First-principles data

Sc-doped polar orthorhombic Hf0.5Zr0.5O2 (Pca2₁) with Sc on 6.25% of cation sites and charge-compensating vacancies on 1.56% of O sites, biaxially strained (-3%) (001) film, one Hf15Zr15Sc2O63 special quasi-random supercell, monodomain state, direction 1 the long axis and direction 3 the polar axis, with P measured from fluorite by DFT-r2SCAN (remark: not checked against measurements) → elastic constant C11 457 GPa, elastic constant C22 404 GPa, elastic constant C33 438 GPa, elastic constant C23 164 GPa, elastic constant C13 144 GPa, elastic constant C12 217 GPa
polar Pca2₁ HfO2 with cation-site Al and anion-site F fractions of 6.25% and 3.12% respectively, fully relaxed, one Hf30Al2O62F2 special quasirandom structure (SQS), single-domain, x_1 along the long axis and x_3 along P, with P referenced to fluorite by DFT-r2SCAN (remark: not checked against measurements) → elastic constant C11 322 GPa, elastic constant C22 396 GPa, elastic constant C33 402 GPa, elastic constant C23 132 GPa, elastic constant C13 90 GPa, elastic constant C12 121 GPa
polar Pca2₁ ZrO2 with anion-site N at 3.12% and charge-compensating O vacancies at 1.56% of the O sites, single-domain (001)-oriented film, +2% biaxial strain, Zr32O61N2 supercell, axis 1 along the long axis, axis 3 along the polarization referenced to fluorite by r²SCAN+rVV10 (remark: not checked against measurements) → elastic constant C11 269 GPa, elastic constant C22 359 GPa, elastic constant C33 355 GPa, elastic constant C23 112 GPa, elastic constant C13 79 GPa, elastic constant C12 83 GPa
wurtzite Al0.75Sc0.25N with Mg on 8.33% of the cation sites and Hf on 8.33% of the cation sites, stress-free, one quasi-random Al28Sc12Hf4Mg4N48 cell, single domain by DFT-HSE06 (remark: not checked against measurements) → elastic constant C11 298 GPa, elastic constant C12 145 GPa, elastic constant C13 133 GPa, elastic constant C33 187 GPa, elastic constant C44 102 GPa